cubic ordered Si0.5Ge0.5 (F-43m), Si primary knock-on atom (PKA), PKA bonded to 4 Ge, 144-atom supercell, T = 0 K, recoil about 3° off [111] and 3° from the direction to a bonded neighbor, impact parameter 0.1 Å with the Ge atom 2.4 Å ahead, single trajectory at a PKA energy of 15.7 eV by HSE06 on r2SCAN geometries (remark: not checked against measurements) -> max. PE over trajectory frames (perfect lattice taken as zero) 13.82 eV
HfO2, recoiling O atom, monoclinic baddeleyite structure, axes a < b < c, β = 99°, bonded to 3 Hf, 192-atom cell at 0 K, kicked along [0.79 -1 0.68], 33° from pointing at a bonded neighbour, on a line that passes 1.0 Å from the O atom 2.6 Å ahead, one trajectory after a recoil of 29.7 eV by PBEsol on r2SCAN geometries (remark: not checked against measurements) -> max. PE over trajectory frames (perfect lattice taken as zero) 19.40 eV
cubic Ge (Fd-3m), Ge primary knock-on atom (PKA), PKA bonded to 4 Ge, 144-atom supercell, T = 0 K, recoil about 3° off [110] and 37° from the direction to a bonded neighbor, impact parameter 0.2 Å with the Ge atom 4.0 Å ahead, single trajectory at a PKA energy of 32.6 eV by r2SCAN molecular dynamics -> PE at 59.76 fs, referenced to the perfect lattice 13.45 eV, PE at 88.85 fs, referenced to the perfect lattice 15.61 eV, PE at 135.23 fs, referenced to the perfect lattice 21.57 eV, PE at 197.81 fs, referenced to the perfect lattice 23.48 eV, PE at 296.34 fs, referenced to the perfect lattice 20.22 eV, PE at 448.29 fs, referenced to the perfect lattice 17.51 eV
SiC (P63mc), recoiling Si atom, 4H polytype, on one of the polytype's inequivalent sites, bonded to 4 C, 192-atom cell at 0 K, kicked along [0.83 -1 0.17 -0.06], 51° from pointing at a bonded neighbour, on a line that passes 0.6 Å from the C atom 3.6 Å ahead, one trajectory after a recoil of 51.4 eV by r2SCAN molecular dynamics -> PE at 3.6 fs, referenced to the perfect lattice 4.44 eV, PE at 4.82 fs, referenced to the perfect lattice 6.63 eV, PE at 7.34 fs, referenced to the perfect lattice 10.28 eV, PE at 11.4 fs, referenced to the perfect lattice 19.33 eV, PE at 16.18 fs, referenced to the perfect lattice 27.64 eV, PE at 24.53 fs, referenced to the perfect lattice 26.05 eV